| Compound | Space group | System | Method | Remark | M_tot per cell [Bohr magnetons] | Maximum local spin moment [Bohr magnetons] |
|---|---|---|---|---|---|---|
| Sc2Ge2Te5 | P-3m1 | bromine on the tellurium site (next to 6 Ge), substitution level 1/20 | LDA | doubtful | 0.172 | 0.006 |
| BaSr3F8 | R-3m | sodium on the strontium site (site 2 of 2), substitution level 1/9 | GGA-PBE | - | 1 | 0.105 |
| In4AlAs5 | Cm | neutral arsenic-site vacancy (site 3 of 5), 30 atoms/cell | GGA-PBEsol | doubtful | 0.000 | 0.000 |
| K2TaNbO6 | Pm | neutral O vacancy (site 1 of 5), 30-atom cell | GGA-PBE | doubtful: the moment doesn't fit the electron count, so bands are partly filled on this k-mesh | 0.500 | 0.138 |
| Al2AsSb | P3m1 | neutral arsenic antisite on the aluminum site (site 6 of 6), 48 atoms/cell | r²SCAN | - | 0.000 | 0.000 |
| WMoS2Se2 | P3m1 | Sb substituting for Se (next to 3 W), 1 in 8 | HSEsol | doubtful | 0.500 | 0.080 |
| Li2TaNbO6 | R3 | hafnium on the niobium site, substitution level 1/4 | RPBE | - | 1 | 0.106 |
| AgYO2 | P63/mmc | neutral Ag vacancy, 32-atom cell | GGA-PBEsol | - | 0.990 | 0.082 |